Formula & Symmetry & System & Functional & Remark & Result \\
\hline
HfSn$_3$S$_6$Se$_2$ & P3m1 & -1.5% isotropic strain within the (10-10) plane & r2SCAN+D3(BJ) & - & ΔE vs. the undeformed cell 3.189 meV/atom; half-trace of the in-plane stress tensor (compression negative) -1.405 GPa \\
SnGe4Pb & P3m1 & - & DFT (PBEsol) & - & theoretical electronic band gap 0.00 eV \\
PuIn$_2$ & Cmmm & +2.25% isotropic strain within the (100) plane & PET-OMat-S (machine-learned potential) & not the ground state & cell volume per atom 26.2 Å3/atom \\
AlGeTaO6 & P42nm, no. 102 & uniaxial strain ε = +3% along [001] & hybrid DFT (HSE06) & - & theoretical E$_g$^dir 3.551 eV; ΔE vs. the undeformed cell 11.41 meV/atom; axial stress under uniaxial loading (tensile positive) 12.21 GPa \\
Nb$_7$Ni & R-3m & -1% strain applied along the [11-20] axis & DFT (PBEsol) & - & cell volume per atom 16.6 Å3/atom \\
C$_4$H$_{10}$NO$_5$Re & Pca2$_1$ & at 1.5 GPa & vdW-DF-cx & - & theoretical electronic band gap 3.75 eV \\
Zn$_2$RhAl$_3$ & R-3m & at 10 GPa & BLYP & - & cell volume per atom 15.2 Å3/atom \\
Ti$_2$MnIr$_2$PdSn$_2$ & P-4m2 & - & PET-OMat-S (machine-learned potential) & - & bulk modulus K 169 GPa \\
NaAg$_2$AlBr$_6$ & Fm-3m & - & DFT (PBEsol) & - & electron band mass 0.26 m_e \\
Ti$_2$Ir$_2$CoCuAl$_2$ & P-4m2 & two-up, one-down spin sequence & HISS & - & theoretical electronic band gap 0.00 eV \\
LaRuVSi$_2$ & I-4m2 & - & DFT (PBEsol) & - & bulk modulus K 132 GPa \\
Pb$_2$Sn$_2$HgTe$_5$ & P1 & - & DFT (PBEsol) & - & cell volume per atom 31.1 Å3/atom \\